First-principles data

[r2SCAN meta-GGA] Sc2CuSb4 (scandium copper antimonide) (No. 115): computed electronic band gap = 0.00 eV
[r2SCAN meta-GGA] Ge2SiS6 (No. 72): formation enthalpy = -0.47 eV/atom
[r²SCAN+rVV10] CrTeCl (Pmmn): elastic shear modulus = 18 GPa, modulus of elasticity = 46 GPa
[r²SCAN+rVV10] A15 Nb3Al (Pm-3n), (110) surface: surface energy γ = 2.66 J/m2
[G0W0 with spin-orbit coupling] Pb16O15Te (No. 8): computed electronic band gap = 2.35 eV
[r2SCAN meta-GGA] bilayer strontium ruthenate (No. 139): elongation of the Wulff polyhedron = 1, flatness of the Wulff construction = 1.36, Wulff area fraction of the main facet family = 40 %, Wulff-averaged surface energy = 0.981 J/m2, formation energy of a 5 nm nanoparticle = -2.117 eV/atom, Wulff shape sphericity Ψ = 0.88
[r²SCAN+rVV10] Ag2CuSbTe4 (I-42m), (114) surface: surface energy γ = 0.42 J/m2
[r²SCAN+rVV10] Sm2As4O9 (No. 2) (remark: 4f moments left out): magnetic moment per atom = 0.00 μB/atom
[r2SCAN meta-GGA] LiGaGe (P63mc): bulk elastic modulus = 61 GPa
[DFT (PBEsol)] W-Mo compound W7Mo (No. 166): ρ = 18.34 g cm⁻³, signed distance to the hull of all other phases (positive above) = -2 meV/atom, DOS at the Fermi level = 0.42 per eV per atom
[the RPA on parting layers (on PBEsol's orbitals, with r²SCAN+rVV10's spacing and relaxation)] strontium hexafluorophosphate (No. 115): exfoliation energy in the random phase approximation = 5.1 meV/Å^2
[r2SCAN meta-GGA] CaGa2P2 (P63/mmc), (10-10) surface: surface energy γ = 0.83 J/m2
[r²SCAN+U ΔSCF, scaled to measurement] SrAlSiN3 (No. 26): energy of the first 4f→5d absorption band of Ce³⁺ = 2.68 eV, photon energy of Ce(III) 5d-4f luminescence = 2.26 eV
[r2SCAN meta-GGA] Tm-Au compound TmAu4 (No. 87), (110) face: electron work function = 4.79 eV
[r2SCAN meta-GGA] PrGa2Al2 (I4/mmm), (116) surface: surface energy γ = 0.88 J/m2
[r2SCAN meta-GGA] Ca-Ni-Ga compound Ca3Ni4Ga4 (No. 217): ρ = 5.35 g cm⁻³, signed distance to the hull of all other phases (positive above) = -35 meV/atom, cohesive energy E_c = 3.80 eV/atom, DOS at the Fermi level = 0.39 per eV per atom
[RPBE] Li-Ca-Au compound LiCaAu5 (No. 119), (110) face: ΔE_H (RPBE) = 0.18 eV
[r²SCAN+U] SrBiVO5 (strontium bismuth vanadium oxide) (No. 2): ρ = 5.59 g cm⁻³, signed distance to the hull of all other phases (positive above) = -23 meV/atom
[r2SCAN meta-GGA] Pr2Zn3Ge6 (praseodymium zinc germanide) (No. 63): bulk elastic modulus = 80 GPa
[r2SCAN meta-GGA] Al2Hf5N3 (aluminum hafnium nitride) (No. 166), (01-18) face: surface energy γ = 1.93 J/m2
[r2SCAN meta-GGA] Sn7WO16 (tin tungsten oxide) (No. 148): formation enthalpy = -1.76 eV/atom
[r²SCAN+rVV10] orthorhombic strontium orthosilicate, (001) face: ionization potential = 4.49 eV
[r2SCAN meta-GGA] BaSrCaIn6O12 (No. 174): magnetic moment per atom = 0.00 μB/atom
[r2SCAN meta-GGA] La2AgN (lanthanum silver nitride) (No. 63), neutral V_N center, N-rich: E_form = 3.07 eV